First-principles data

According to HSE06@PBE, a neutral missing N atom in a sheet of InB₂N₃ (24-atom cell) (remark: doubtful) has an electron affinity (EA) of 2.90 eV.
At the AM05 level, a neutral missing Ge atom (next to 1 C) in Ge₃C (space group P6₃mc) (32-atom cell, Ge-rich) (remark: doubtful: it includes the strain energy of another functional's geometry) shows a defect formation enthalpy ΔH_f of -0.07 eV.